Computed values

Crystal	Space group	Case	Theory	Remark	Highest phonon wavenumber at q = 0 (without LO–TO splitting) [cm-1]
trigonal N2 Zn2 Zr1	P-3m1	using the Mg2ZrN2 cell parameters	SG4	without LO-TO splitting	490
SrCoF6	R-3m	-	r2SCAN	without LO-TO splitting	584
orthorhombic sodium metaborate (NaBO2)	Cmc2_1	uniaxially strained by +3% along [010]	r2SCAN	without LO-TO splitting	1460
cubic gallium orthotantalate (GaTaO4)	F-43m	-	PBEsol	without LO-TO splitting	1039
orthorhombic Ga1 In1 Pd1 Ru1	Pmmm	-	PET-OMAD-S (machine-learned potential)	without LO-TO splitting	237
trigonal La1 Rb2 S4 Sc1	P-3m1	-	r2SCAN	without LO-TO splitting	316
hexagonal As1 Ga1 Hf4 N2	P-6m2	-	PET-MAD-S 1.6 (machine-learned potential)	without LO-TO splitting	501
rhombohedral cesium dibromoiodate(I) (CsIBr2)	R-3m	-	PBEsol	without LO-TO splitting	170
KBr2	C2/m	+3% biaxial strain in the (100) plane	AM05	without LO-TO splitting	207
rhombohedral Ta4 Ti1	R-3m	ε_biax = -3.6% in the (0001) plane, all other strains zero	EAM (force field)	without LO-TO splitting	265
BiSeO	I4/mmm	+1% uniaxial strain along [001]	r2SCAN	without LO-TO splitting	398
cubic Fe7 Mn1	Fm-3m	-	MEAM (force field)	without LO-TO splitting	252